Computed values

gas-phase dissociative electron attachment e⁻ + YH(OiPr)2 → Y(OiPr)2 + H⁻
functional: B2GP-PLYP-D3(BJ)//ωB97X-D3(BJ)
remark: not checked against measurements
thermochemical threshold Eth(0 K): 2.28 eV

anatase (titanium dioxide), vanadium incorporated on the titanium sublattice, charge -1, spin 1, about C2v symmetry, nucleus: Ti with 6 O at 1.93 to 2.01 Å, 3.0 Å from the atom with the most spin, mean of 2 alike
functional: HSE
remark: hardly checked against measurements for such a metal
A_iso(⁴⁷Ti): -2.04 MHz
A_dip(⁴⁷Ti) (A∥ = A_iso + 2A_dip): -0.15 MHz

gaseous Ge(NH2)(dmamp), name: amido(1-dimethylamino-2-methyl-2-propoxo)germanium
functional: ωB97M-V//ωB97X-D3(BJ)
remark: not checked against measurements; the ion is at best metastable
vertical detachment energy of the rearranged anion: 0.57 eV

H_i in a-In-Ga-Zn-O (In:Ga:Zn = 2:1:1), mean value over samples
functional: r²SCAN + transition-state theory
remark: a learned potential made the glass; the activation energy is too high, to judge by measurements
log10 D (cm²/s) at 100 °C, EF at the CBM, with trapping in charge state -1: -17.8

O diffusion along the Σ13 (510)[001] symmetric tilt grain boundary in fcc Cu
functional: RPBE
remark: the same calculation in r2SCAN missed its lab check
segregation energy from the Cu lattice interior, most stable bulk site as reference (negative = stable segregation): -1.13 eV

the reaction Ni(CH2CHCH2)(Cp)* → Ni(Cp)* + CH2CHCH2* on Si-terminated NiSi2(111) precovered with 5.2 CH3 per nm², 1.15 nm² cell
functional: harmonic transition-state theory on RPBE//rev-vdW-DF2
remark: DFT didn't follow the whole path; may be too fast, as any rise to the separated fragments isn't counted
log10 of the reactive sticking coefficient at 300 °C, neglecting site blocking by the layer: -20.3

SiH(CH₃)₃* → Si(CH₃)₃* + H* on Ir(111) already carrying 7.8 × 10¹⁴ Si adatoms/cm², supercell area of 1.03 nm²
functional: optB88-vdW//rev-vdW-DF2
remark: the same calculation in rev-vdW-DF2 missed its lab check on clean surfaces' barriers; the clean surface's value is doubtful
transition-state energy relative to that on the clean surface, both referenced to the gas phase: 0.24 eV

ZrB2 (P6/mmm), F trapped at a vacancy of Zr, F next to 1 B, including the vacancy's formation, F taken from HF with release of H2, removed Zr referred to the pure element
functional: r²SCAN
remark: not checked against measurements
E_sol (no ZPE): 7.62 eV
ZPE-corrected solution energy: 7.57 eV

P-4m2 Si₃Ge containing P_Si substitutional defects at 1.9×10²⁰ cm⁻³ (0.521% of all Si sites), ordered alloy, periodic array of neutral dopants, site next to 4 Si, undoped r2SCAN lattice, site symmetry -42m, no SOC
functional: r²SCAN
remark: not checked against measurements; another form is close in energy, and other methods may prefer it
undoped-host energy of the Γ–Z conduction valley 0.33 of the way from Γ toward Z, measured from the CBM: 0.189 eV
doped-minus-undoped energy of the conduction valley at 0.33 of the way from Γ to Z relative to the conduction band edge: -0.006 eV

amorphous 3:1:1 indium-gallium-zinc oxide, O atom (bonded to 2 In, 1 Ga and 1 Zn; 4.00 Å from the defect) at interstitial H (charge -1; as H on metal; nearest metals In at 1.9 Å, In at 2.0 Å, Zn at 2.7 Å, Ga at 2.9 Å and In at 3.4 Å)
functional: LAK on r²SCAN geometries
remark: such values missed their lab check; a learned potential made the glass; usually not the lowest form at this charge
¹⁷O C_Q: 2.50 MHz

AlH₃(N(CH₃)₃)(ads) on Mo(110) at a preadsorbed O coverage of 10.7 nm⁻², supercell area of 1.12 nm²
functional: rev-vdW-DF2
remark: the layer rearranges into a higher form than its reference, and a lower one may exist; an adsorbed state may be short-lived; it may split as it lands; the layer has a lower arrangement that the search missed
adsorbate net charge from Bader charge analysis: 0.31 e
work function change upon adsorption, ΔΦ: -2.11 eV
highest harmonic wavenumber of the adsorbate: 3048 1/cm

amorphous Ga-Zn mixed oxide with a molar Ga-to-Zn ratio of 5:1, Ga atom (with a share of the trapped electrons; neighbours O at 1.88, 1.91 and 1.96 Å; nearest metal Zn at 2.36 Å; 3.47 Å from the defect) at interstitial H (charge -1; as a hydroxyl; nearest metals Zn at 2.2 Å, Ga at 2.6 Å, Ga at 2.7 Å, Ga at 2.8 Å and Ga at 2.9 Å)
functional: LAK on r²SCAN geometries
remark: such values missed their lab check; a learned potential made the glass; metals trap two of the electrons; includes a lasting rearrangement of the glass
gallium-71 quadrupolar coupling C_Q: -30.9 MHz
EFG asymmetry parameter η: 0.26